crystal; symmetry; method; remark; mixing energy relative to KCuSe and KCuS in the P63/mmc structure [meV/atom]
ordered KCuSe₀.₂₅S₀.₇₅; Imm2; DFT (LDA); doubtful: it includes the strain energy of another functional's geometry; 4.583